First-principles data

Q: What does r²SCAN give for a F–Ge defect pair (F_O–Ge_La) in hexagonal lanthanum(III) oxide (charge state 0, at the O site coordinated by 4 La at 2.37–2.45 Å) (remark: such values missed their lab check)?
A: The initial-state O 1s core-level shift (CLS, binding-energy scale) from pristine bulk for one atom in the shell 4.0 Å from the defect center, higher in value of the shell's 2 site classes is 0.09 eV.